Ba6SiGeO2 (space group I-42m), uniaxially strained by +1.5% along [110] by mBEEF => mean atomic volume 31 Å³ per atom
scheelite WSrO4 (space group I41/a) by r²SCAN => mean atomic volume 15 Å³ per atom